{"compound": "cubic CdTe", "method": "GLLB-SC", "harmonic mean of the directional hole effective masses [m_0]": 0.193, "experiment": "hole mass 0.63 m_e (zincblende, 300 K)"}
{"compound": "zinc indium gallium oxide Zn3InGaO6", "space_group": "R3m", "method": "r²SCAN", "volume per atom [Å^3/atom]": 12.2}
{"compound": "platinum nickel silicide PtNiSi2", "space_group": "Pmn2_1", "system": "-3% biaxial strain in the (001) plane", "method": "GGA-PBE", "DOS within ~0.2 eV of EF [states/eV per atom]": 0.323, "E_strained − E_unstrained [meV atom⁻¹]": 22.63, "average in-plane normal stress (+ tensile, − compressive) [GPa]": -8.869}
{"compound": "ordered NiGe0.5Si0.5", "space_group": "P2_1/m", "system": "-2% biaxial strain in the (001) plane", "method": "SevenNet-0 (machine-learned potential)", "volume per atom [Å^3/atom]": 12.8}
{"compound": "WPCl", "system": "2D slab, +1% biaxial strain in its plane", "method": "rSCAN", "remark": "doubtful", "electron affinity (EA) [eV]": 5.67}
{"compound": "Cd3Br4Cl2", "space_group": "P-1", "system": "-3.6% biaxial strain in the (100) plane", "method": "r²SCAN+D3(BJ)", "volume per atom [Å^3/atom]": 26.5}
{"compound": "Be3C2Ge", "space_group": "P6_3/mmc", "method": "WC", "DOS within ~0.4 eV of EF [states/eV per atom]": 0.180}
{"compound": "NbSSe", "system": "2D slab, +4.5% uniaxial strain in its plane, at right angles to a shortest lattice vector, other dimensions held", "method": "r²SCAN", "remark": "doubtful", "work function [eV]": 5.81}
{"compound": "ordered Sn0.5Si0.5O2", "space_group": "P-6m2", "system": "on the lattice of GeSiO4", "method": "LDA", "average nearest-neighbor distance [Å]": 1.584, "⟨d⟩ from the Sn site to its 4 NNs [Å]": 1.785}
{"compound": "NbSeTe", "space_group": "P6_3mc", "system": "on the lattice of MoSeTe", "method": "rev-vdW-DF2", "DOS within ~0.2 eV of EF [states/eV per atom]": 1.202}
{"compound": "ordered Ta0.5Nb0.5Co3", "space_group": "Fm-3m", "method": "LDA", "E_form [eV atom⁻¹]": -0.31}
{"compound": "Fe2OS", "space_group": "P-6m2", "system": "at 10 GPa", "method": "AM05", "remark": "doubtful", "average Fermi velocity [10⁵ m/s]": 2.053}
{"compound": "ordered Ga0.5Al0.5N", "space_group": "Cm", "method": "HSE06@PBE", "calculated minimum vertical band gap [eV]": 4.229}
{"compound": "PbSi3C2Ge2", "space_group": "Cmm2", "method": "GGA-PBE", "E_form [eV atom⁻¹]": 0.45}
{"compound": "bcc Ba", "method": "GGA-PBEsol", "DOS within ~0.2 eV of EF [states/eV per atom]": 1.238, "average Fermi velocity [10⁵ m/s]": 3.655, "GH [GPa]": 6.35, "E_Hill [GPa]": 15.48, "elastic stiffness coefficient c11 [GPa]": 12.68, "elastic stiffness coefficient c12 [GPa]": 7.39, "experiment": "shear modulus 4.86 GPa (A2, 298 K), Young's modulus 12.4 GPa (bcc), C11 12.6 GPa (single crystal), C12 8 GPa (single crystal)"}
{"compound": "WSO6", "space_group": "P4mm", "method": "revTPSS", "calculated minimum vertical band gap [eV]": 1.425}